## TaVCo2Sn2 (space group Pm)
r2SCAN meta-GGA results
conduction-band effective mass at 3° from the normal to the (001) plane: 0.55 m_e
electron effective mass along b: 0.95 m_e
electron mass 3° off the a-axis: 1.1 m_e